Computed values

We ran optB88-vdW on GaV5 in Cmmm and found that its volume is 13.5 Å³/atom.